Calculated properties

crystal; symmetry; system; method; remark; result; experimental value
monoclinic Cu4BeZnGe2Se6Te2; Pm; +0.8% biaxial strain in the (001) plane; HSE06; -; computed direct band gap 0.458 eV; -
monoclinic PdAuCu3; C2/c; -; AM05; doubtful: it includes the strain energy of another functional's geometry; ΔHf -0.10 eV atom⁻¹; -
tetragonal LaCo2B2; I4/mmm; +3% uniaxial strain along [001]; r2SCAN; -; cell volume per atom 13.4 Å³ per atom; -
cubic CrCo; Pm-3m; on the lattice of CrAl; r2SCAN; -; "electronic DOS in a window of about ±0.4 eV centered on the Fermi energy 1.142 states/eV per atom; spin polarization ratio near the Fermi energy -32.80 %; modulus of rigidity (Hill average) 49.74 GPa; VRH Young's modulus 96.29 GPa; largest on-site spin moment 3.444 μ_B; Poisson's ratio (Hill) -0.032"; -
monoclinic Zn2CrO4; C2/c; -; PBEsol+DMFT; -; "largest persistent d-electron local moment in the paramagnet 1.854 μ_B; max. d-shell μ_inst 2.213 μ_B"; -
Ir3Co4; R3m; +2% uniaxial strain along [1-100], other dimensions held; HSEsol; -; computed Eg 0.00 eV; -
Hf2ZrSe3Te3; P3m1; -; rev-vdW-DF2; -; electronic DOS in a window of about ±0.2 eV centered on the Fermi energy 0.257 states/eV per atom; -
hexagonal HfSe; P63/mmc; -; PBEsol; -; "electronic DOS in a window of about ±0.2 eV centered on the Fermi energy 0.307 states/eV per atom; modulus of rigidity (Hill average) 92.79 GPa; VRH Young's modulus 228.2 GPa; c11 216.4 GPa; c12 93.26 GPa; c13 95.62 GPa"; -
Co3CuSn4; P3m1; -; HSE06; -; magnetic moment per atom 0.71 μ_B/atom; -
orthorhombic YAlGeO5; Pbam; +3.38% shear strain between [100] and [001]; r2SCAN; -; electron effective mass m* 0.49 m0; -
monoclinic Tl2Al2SeS3; C2/m; -; vdW-DF3-opt2; doubtful: it includes the strain energy of another functional's geometry; ΔHf -0.87 eV atom⁻¹; -
orthorhombic TaWIrRh5; Amm2; -; LDA; doubtful: it includes the strain energy of another functional's geometry; ΔHf -0.47 eV atom⁻¹; -
trigonal Zr3TiBi4; P3m1; -; PBEsol; -; lowest ω_opt(Γ) (< 0 if imaginary) 66.43 cm^-1; -
Zr; Fm-3m; -; r2SCAN; -; "c33 116.1 GPa; c44 50.58 GPa; Poisson's ratio (Hill) 0.326; vL (polycrystal) 4.590 km s⁻¹; vt (polycrystal) 2.333 km s⁻¹; θD^el 272.5 K"; "Zr (P63/mmc): longitudinal speed of sound 4.65 km/s (polycrystal, 293 K), transverse speed of sound 2.25 km/s (polycrystal, 293 K); Zr (hcp, P63/mmc): Poisson's ratio 0.33 (polycrystal, 97.6% purity, textured); Zr (phase not stated): Debye temperature 291 K (calorimetric, from low-temperature heat capacity)"
orthorhombic Mn2Ag5Ga; Pbam; -; HSE06; not the ground state; magnetic moment per atom 1.13 μ_B/atom; -
tetragonal Ca2NiO4; I4/mmm; no spin; PBEsol; -; cell volume per atom 11.2 Å³ per atom; -
NpBr4; I41/amd; -; OFR2; -; magnetic moment per atom 0.60 μ_B/atom; -
trigonal SrPbV2O8; P-3; -; r2SCAN; -; "theoretical density 4.638 g/cc; average nearest-neighbour interatomic distance 1.818 Å; unit cell dimension a 5.514 Å; c 7.134 Å; average nearest-neighbor distance at the 6-coordinate Pb site 2.140 Å"; -
rhombohedral CsErO2; R-3m; -; HSE06; -; largest on-site spin moment 2.970 μ_B; -
tetragonal Ba3SrTa4Ir4; I4mm; -; r2SCAN; -; cell volume per atom 27.4 Å³ per atom; -
cubic InF3; Pm-3m; on the lattice of ScF3; PBEsol; -; computed Eg 4.35 eV; unstrained InF3 (R-3c): band gap 8.2 eV
hexagonal KCoO2; P63/mmc; -; PBEsol; -; ΔHf -1.26 eV atom⁻¹; -
tetragonal W3Ru2Ni; P4/mmm; -; HSE06; -; "c33 411.2 GPa; c44 167.4 GPa; Poisson's ratio (Hill) 0.315; vL (polycrystal) 5.522 km s⁻¹; vt (polycrystal) 2.872 km s⁻¹; θD^el 396.3 K"; -
orthorhombic Ga2SiO5; Pnma; -; r2SCAN; -; electron effective mass m* 0.36 m0; -